DFT results

According to transition-state theory on CCSD(T)//PBE0-D3(BJ), the gas-phase reaction AgCp + H2O → Ag(OH) + CpH (remark: not checked against measurements; the saddle lies below the separated products; the barrier from the reactants' complex may be much higher) has a log10 of the pseudo-first-order rate coefficient (s⁻¹) at 200 °C under 100 Pa of the co-reactant of -0.5, a log10 of the pseudo-first-order rate coefficient (s⁻¹) at 300 °C under 100 Pa of the co-reactant of 0.0 and a log10 of the pseudo-first-order rate coefficient (s⁻¹) at 400 °C under 100 Pa of the co-reactant of 0.4.

At the DFT-PBEsol level, Ag6 cluster adsorbed on monolayer WSe2 (lowest form found, unreacted with the surface) (remark: the same calculation in r2SCAN+rVV10 missed its lab check) shows a binding energy per atom relative to isolated adatoms (positive = bound) of 1.21 eV, a ΔE per atom relative to bulk metal of 1.19 eV, an E_b = (E_slab + n E_atom − E_cluster/slab)/n of 1.90 eV, a binding energy relative to separate adsorbed clusters of 4 and 2 atoms (positive if bound) of 2.24 eV and a binding energy relative to separate adsorbed clusters of 3 and 3 atoms (positive if bound) of 2.60 eV.